compound; system; theory; distance from the Gd atom to its nearest neighbour, Sb (charge 0) [Å]; displacement of the Gd atom from the lattice site (charge 0) [Å]
InSb-I; Gd_In center; r²SCAN+rVV10; 2.96; 0.21